Calculated properties

bare Mo(110) surface, dicarbonyl(cyclopentadienyl)cobalt adsorbed, in-plane cell area 1.12 nm², pressure of the gas 10 Pa | transition-state theory on rev-vdW-DF2//r2SCAN+rVV10 (remark: this method missed its lab check on desorption; a structure isn't fully relaxed; the adsorbed molecule has a nearly broken bond) | log₁₀ of the equilibrium fractional surface coverage of the undissociated molecule at 250 °C, reactions excluded 0.0
bare Cu(111) surface, (1-ethyl-1,4-cyclohexadiene)(ethylbenzene)ruthenium adsorbed on a full inhibitor layer of acetylacetone (enol) (bound by Hacac → C5H7O2* + ½ H2; 2.7 per nm²), less one molecule per cell,, in-plane cell area 1.48 nm², pressure of the gas 10 Pa | transition-state theory on r2SCAN+rVV10 (remark: not checked against measurements; the inhibitors move aside, over an unknown barrier; with estimated vibrations) | log₁₀ of the equilibrium fractional surface coverage of the undissociated molecule at 250 °C, reactions excluded -4.5
a-Ta2O5/O-Mo(PhEt)(PhEt·H)* with 4.7 OH nm⁻², formed via O-H* + Mo(PhEt)2 → O-Mo(PhEt)(PhEt·H)*, H2 adsorbed, in-plane cell area 1.27 nm², pressure of the gas 10 Pa | transition-state theory on rev-vdW-DF2//r2SCAN+rVV10 (remark: not checked against measurements; includes a rearrangement of the surface; one patch of a glass that a learned potential made; the precursor's own reaction is doubtful; the slab has a lower form) | log₁₀ of the equilibrium fractional surface coverage of the undissociated molecule at 250 °C, reactions excluded -5.7
bare TiN(100) slab, tricarbonyl(trimethylenemethane)ruthenium adsorbed on a full inhibitor layer of octylphosphonic acid (bound by OctPO3H2 → PC8H18O3* + ½ H2; 5.0 per nm²), in-plane cell area 1.78 nm², pressure of the gas 10 Pa | transition-state theory on r2SCAN+rVV10 (remark: not checked against measurements; with estimated vibrations) | log₁₀ of the equilibrium fractional surface coverage of the undissociated molecule at 250 °C, reactions excluded -9.6
bare Ru(0001) surface, RuO4 adsorbed on a full inhibitor layer of benzenethiol (bound by PhSH → C6H5S* + ½ H2; 1.9 per nm²), in-plane cell area 1.57 nm², pressure of the gas 10 Pa | transition-state theory on optB88-vdW//r2SCAN+rVV10 (remark: not checked against measurements; with estimated vibrations) | log₁₀ of the equilibrium fractional surface coverage of the undissociated molecule at 250 °C, reactions excluded 0.0
a-Al2O3 with a surface OH coverage of 7.2 per nm², GaCl3 adsorbed on a full inhibitor layer of aniline (bound by aniline + OH* → C6H6N* + H2O; 4.5 per nm²), less one molecule per cell,, in-plane cell area 1.11 nm², pressure of the gas 10 Pa | transition-state theory on ωB97M-V//r2SCAN+rVV10 (remark: not checked against measurements; it binds more strongly between the inhibitors; one patch of a glass that a learned potential made; rates may be too high at low temperature; the slab has a lower form; with estimated vibrations) | log₁₀ of the equilibrium fractional surface coverage of the undissociated molecule at 250 °C, reactions excluded -1.9
amorphous HfO2 with 6.7 F per nm², MoO2Cl2 adsorbed on a full inhibitor layer of (dimethylamino)trimethylsilane (bound by SiMe3(NMe2) + F* → C2H6N* + SiC3H9F; 2.5 per nm²), 1.19 nm² cell, gas at 10 Pa | transition-state theory on rev-vdW-DF2//r2SCAN+rVV10 (remark: not checked against measurements; one patch of a glass that a learned potential made; the slab has a lower form; with estimated vibrations) | log₁₀ of the equilibrium fractional surface coverage of the undissociated molecule at 400 °C, reactions excluded -7.0
a-TiO2 with a surface OH coverage of 4.1 per nm², TiCl4 adsorbed on a full inhibitor layer of acetylacetone (enol) (bound by Hacac + OH* → C5H7O2* + H2O; 2.0 per nm²), less one molecule per cell,, in-plane cell area 1.46 nm², pressure of the gas 10 Pa | transition-state theory on HSE06-D3(BJ)//r2SCAN+rVV10 (remark: not checked against measurements; a better pose may have been missed; one patch of a glass that a learned potential made; with estimated vibrations) | log₁₀ of the equilibrium fractional surface coverage of the undissociated molecule at 250 °C, reactions excluded -1.2
hydroxylated monoclinic ZrO2(-111) with 4.5 bridging OH nm⁻², (benzene)(1,3-cyclohexadiene)ruthenium adsorbed, in-plane cell area 1.33 nm², pressure of the gas 10 Pa | transition-state theory on rev-vdW-DF2//r2SCAN+rVV10 (remark: not checked against measurements) | log₁₀ of the equilibrium fractional surface coverage of the undissociated molecule at 250 °C, reactions excluded -7.6
α-cristobalite SiO2(101) (Si-H coverage 4.9 nm⁻²), methoxo(methyl)bis(methylcyclopentadienyl)hafnium adsorbed, in-plane cell area 1.63 nm², pressure of the gas 10 Pa | transition-state theory on ωB97M-V//r2SCAN+rVV10 (remark: not checked against measurements) | log₁₀ of the equilibrium fractional surface coverage of the undissociated molecule at 250 °C, reactions excluded -8.2
bare NiSi(010) surface, indexed in Pnma with b as the shortest axis, tricarbonyl(trimethylenemethane)ruthenium adsorbed on a full inhibitor layer of butanethiol (bound by BuSH → C4H9S* + H*; 4.4 per nm²), in-plane cell area 1.13 nm², pressure of the gas 10 Pa | transition-state theory on rev-vdW-DF2//r2SCAN+rVV10 (remark: not checked against measurements; the slab has a lower form; with estimated vibrations) | log₁₀ of the equilibrium fractional surface coverage of the undissociated molecule at 250 °C, reactions excluded -9.8
bare W(110) surface, MoCl5 adsorbed on a full inhibitor layer of acetone (bound by acetone → C3H5O* + ½ H2; 4.7 per nm²), less one molecule per cell,, in-plane cell area 1.48 nm², pressure of the gas 10 Pa | transition-state theory on rev-vdW-DF2//r2SCAN+rVV10 (remark: not checked against measurements; the inhibitors move aside, over an unknown barrier; with estimated vibrations) | log₁₀ of the equilibrium fractional surface coverage of the undissociated molecule at 400 °C, reactions excluded 0.0
amorphous WO3 with 4.1 OH per nm² (a model of tungsten's native oxide), carrying the product of O-H* + Mo(NMe2)4 → O-Mo(NMe2)3* + HNMe2, H2 adsorbed, in-plane cell area 1.46 nm², pressure of the gas 10 Pa | transition-state theory on HSE06-D3(BJ)//r2SCAN+rVV10 (remark: not checked against measurements; one patch of a glass that a learned potential made; the precursor's own reaction is doubtful) | log₁₀ of the equilibrium fractional surface coverage of the undissociated molecule at 250 °C, reactions excluded -7.2